## a-SiO2 with a surface OH coverage of 4.1 per nm², reaction O-H* + RuCp2 → O-Ru(C5H5)* + CpH (RuCp2 = bis(cyclopentadienyl)ruthenium) at a full inhibitor layer of bis(dimethylamino)dimethylsilane (bound by SiMe2(NMe2)2 + H* → SiC4H12N* + C2H7N; 2.1 per nm²), 1.45 nm² surface unit cell, gas-phase pressure of 10 Pa
transition-state theory on HSE06-D3(BJ)//r2SCAN+rVV10 results
remark: not checked against measurements; one patch of a glass that a learned potential made; the separated products may be too high; the slab has a lower form; with estimated vibrations
Arrhenius activation energy for desorption of the gaseous product at 250 °C: 0.90 eV
base-10 logarithm of the product desorption rate constant in s⁻¹ at 250 °C: 9.3

## aminated m-HfO2(001) with 3.8 bridging NH2/nm² and 3.8 bridging OH/nm², reaction NH2* + BuSH → SBu* + NH3 (BuSH = butanethiol), 1.06 nm² surface unit cell, gas-phase pressure of 10 Pa
transition-state theory on r2SCAN+rVV10 results
remark: not checked against measurements; the slab has a lower form
Arrhenius activation energy for desorption of the gaseous product at 250 °C: 0.46 eV
log10 of the prefactor of desorption of the gaseous product in s⁻¹ at 250 °C: 16.3
base-10 logarithm of the product desorption rate constant in s⁻¹ at 250 °C: 11.8

## amorphous Si3N4 with 4.3 NH2 and 4.3 NH per nm², reaction N-H* + Ru(EtCp)2 → N-Ru(EtCp)* + EtCpH (Ru(EtCp)2 = bis(ethylcyclopentadienyl)ruthenium) at a full inhibitor layer of HCOOH (bound by HCOOH + NH2* → CHO2* + NH3; 4.3 per nm²), less one molecule per cell,, 1.16 nm² cell, gas at 10 Pa
transition-state theory on r2SCAN+rVV10 results
remark: not checked against measurements; its edge-sharing tetrahedra may be unusually reactive; one patch of a glass that a learned potential made; the separated products may be too high; the slab has a lower form; with estimated vibrations
Arrhenius activation energy for desorption of the gaseous product at 250 °C: 1.39 eV
log10 of the prefactor of desorption of the gaseous product in s⁻¹ at 250 °C: 18.4
base-10 logarithm of the product desorption rate constant in s⁻¹ at 250 °C: 5.0

## a-Al2O3 with a surface OH coverage of 7.2 per nm², reaction O-H* + SiMe2(nOct)(NMe2) → O-SiMe2(nOct)* + HNMe2 (SiMe2(nOct)(NMe2) = (dimethylamino)dimethyl(octyl)silane), 2.22 nm² surface unit cell, gas-phase pressure of 10 Pa
transition-state theory on ωB97M-V//r2SCAN+rVV10 results
remark: not checked against measurements; one patch of a glass that a learned potential made; the slab has a lower form
Arrhenius activation energy for desorption of the gaseous product at 250 °C: 0.41 eV
base-10 logarithm of the product desorption rate constant in s⁻¹ at 250 °C: 12.2